Co2NiAl3 (P4/mmm, no. 123)
functional: DFT (r2SCAN)
density of states within about 0.2 eV of the Fermi energy: 0.559 states/eV per atom

La2RhBi4 (P-4m2), Pb substituting for Bi (site 2 of 3), 1 in 16
functional: r2SCAN+SOC
remark: doubtful: it includes the strain energy of another functional's geometry
substitution energy E_sub: 0.2 eV